Within rev-vdW-DF2, HfPtGe in Pnma is found to have an E − E(F-43m) of 85.77 meV atom⁻¹.

Within HSE06, CuInSn in P42/mmc (remark: doubtful: it includes the strain energy of another functional's geometry) is found to have an E − E(F-43m) of 10.52 meV atom⁻¹.

Within PBE0, MgCuP in P63mc (remark: doubtful: it includes the strain energy of another functional's geometry) is found to have an E − E(F-43m) of 18.64 meV atom⁻¹.

ZrPtGe in P-6m2 was studied in HSE06 (remark: doubtful: it includes the strain energy of another functional's geometry), where its E − E(F-43m) equals 121.0 meV atom⁻¹.

Within MACE-MPA-0 (machine-learned potential), CuGaAl in I4mm is found to have an E − E(F-43m) of 93.70 meV atom⁻¹.